DFT results

indium fluoride (No. 167); r²SCAN; Vzz(In): -1.48 ×10²¹ V/m²; In-site field-gradient asymmetry parameter: 0.00; In quadrupolar coupling constant CQ (absolute value): 27.6 MHz; highest zero-field quadrupole resonance frequency of the In nuclei: 4.60 MHz; Vzz(F): 12.0 ×10²¹ V/m²; F-site field-gradient asymmetry parameter: 0.27
zinc thioaluminate (No. 111); HSE06; theoretical smallest direct gap: 4.08 eV; bandgap calculated with spin–orbit coupling (SOC): 4.06 eV; vs lab value: ZnAl2S4 (layered hexagonal): band gap = 4.36 eV
Na2NiPd2O6 (No. 12); r2SCAN+U shifted to the HSE06 gap; refractive index n (λ → ∞): 2.38; optical dielectric constant: 5.67; refractive index n (λ = 589 nm): 2.56; zero-frequency electronic birefringence Δn(0): 0.375; Δn at 589 nm: 0.462; photon energy hν at the 1 per micron onset of direct absorption: 2.77 eV
SrMg6Zn2 (No. 123); r²SCAN; plasma frequency ωp: 6.32 eV; rms Fermi velocity ⟨v_F²⟩^(1/2): 8.86 ×10⁵ m/s; ρ0λ product: 11.4 ×10⁻¹⁶ Ω m²; min. plasma freq.: 6.08 eV; maximum plasma frequency: 6.45 eV; product of resistivity and electron mean free path along the most favourable axis: 10.8 ×10⁻¹⁶ Ω m²